{"formula": "trigonal In2Ga2STe3", "sg": "P3m1", "case": "+1.5% biaxial strain in the (0001) plane", "xc": "HSE06+D3(BJ)", "mean atomic volume [Å3/atom]": 29.6}
{"formula": "orthorhombic Sr2Al3Ge", "sg": "Pmm2", "xc": "DFT (r2SCAN)", "mean atomic volume [Å3/atom]": 26.9}
{"formula": "In3AlSbAs3", "sg": "Cm", "xc": "vdW-DF", "mean atomic volume [Å3/atom]": 31.4}
{"formula": "tetragonal Sn2C", "sg": "I-4m2", "xc": "vdW-DF-cx", "mean atomic volume [Å3/atom]": 22.3}